{"compound": "AgKLiSbSe4(001)", "space_group": "I-4", "method": "r2SCAN+rVV10", "surface energy [J/m2]": 0.35}
{"compound": "C5Hf4W(10-12)", "space_group": "P63/mmc", "method": "r2SCAN", "surface energy [J/m2]": 3.01}
{"compound": "Tl2CuVSe4", "space_group": "Fddd", "system": "(012) surface", "method": "r2SCAN+rVV10", "surface energy [J/m2]": 0.28}
{"compound": "Na2GaAlSe4", "space_group": "I-42m", "system": "(110) surface", "method": "r2SCAN", "remark": "may be polar", "surface energy [J/m2]": 0.94}
{"compound": "B3BeGaO7(13-1)", "space_group": "C2/m", "method": "r2SCAN", "surface energy [J/m2]": 1.27}
{"compound": "In7Sc5Sn8(201)", "space_group": "P4/m", "method": "r2SCAN", "surface energy [J/m2]": 0.53}
{"compound": "V5B6", "space_group": "Pmma", "system": "(110) surface", "method": "r2SCAN", "surface energy [J/m2]": 3.34}
{"compound": "CF2O4S(113)", "space_group": "Cmm2", "method": "r2SCAN+rVV10", "surface energy [J/m2]": 0.12}